{"formula": "Ga dangling-bond site backed by three N and substituted with Mg, near the interface of SiO2 on the polar orientations of GaN", "case": "d = 0.7 Å into GaN, interface 1: Ga-polar GaN(0001)/SiO2", "xc": "HSE06", "remark": "one site in one model; a hybrid's energy for a metal is a doubtful reference; not checked against measurements", "passivation reaction energy (negative if exothermic) exchanging atoms with hcp Mg and α-Ga (Fermi level at mid-gap of GaN) [eV]": -0.85}